Calculations on Sr3(BO3)2 [C2/m] with r²SCAN yield a hole mass (along b) of 1.1 m_e, a hole mass (at 10° from the normal to the bc plane) of 1.4 m_e and a hole mass (at 10° from c) of 13 m_e.

Calculations on K2Cu2ZrTe4 [C222] with r²SCAN+rVV10 yield a hole mass (along b) of 0.40 m_e, a hole mass (along a) of 0.95 m_e and a hole mass (along c) of 1.1 m_e.

Calculations on KBaFeO3 [Cmce] with r²SCAN+U yield a hole mass (along b) of 13 m_e, a hole mass (along a) of 15 m_e and a hole mass (along c) of 15 m_e.

With r²SCAN+rVV10, we obtain for Ce2NiSiI2 [P3m1] a hole mass (in the ab plane) of 0.84 m_e.

Calculations on Sr3P2F [C2/c] with r²SCAN+rVV10 yield a hole mass (along b) of 1.7 m_e, a hole mass (at 18° from the normal to the bc plane) of 2.7 m_e and a hole mass (at 18° from c) of 6.4 m_e.

Calculations on CsHgAsSe3 [P21/c] with r²SCAN+rVV10 yield a hole mass (along b) of 1.3 m_e, a hole mass (at 13° from a) of 2.0 m_e and a hole mass (at 13° from the normal to the ab plane) of 6.2 m_e.

With r²SCAN+rVV10, we obtain for Rb2SiTe2S [P-1] a hole mass (at 18° from a) of 1.1 m_e, a hole mass (at 8° from the normal to the ac plane) of 3.0 m_e and a hole mass (at 17° from the normal to the ab plane) of 3.5 m_e.

Calculations on Tl2MgCl3F [Immm] with r²SCAN+rVV10 yield a hole mass (along b) of 0.33 m_e and a hole mass (along a) of 0.69 m_e.

With r²SCAN+rVV10, we obtain for BaLaAuTe3 [P21/m] a hole mass (along b) of 0.26 m_e, a hole mass (at 13° from the normal to the bc plane) of 2.6 m_e and a hole mass (at 13° from c) of 11 m_e.

Calculations on CuFe2Cl8 [C2/m] with r²SCAN+U+rVV10 yield a hole mass (along b) of 3.5 m_e.

Calculations on Cs5Br4F [I4] with r²SCAN+rVV10 yield a hole mass (in the ab plane) of 3.2 m_e and a hole mass (along c) of 6.4 m_e.

With r²SCAN+U, we obtain for Li2MnP2O7 [P21/c] a hole mass (along b) of 9.2 m_e, a hole mass (at 4° from c) of 16 m_e and a hole mass (at 4° from the normal to the bc plane) of 17 m_e.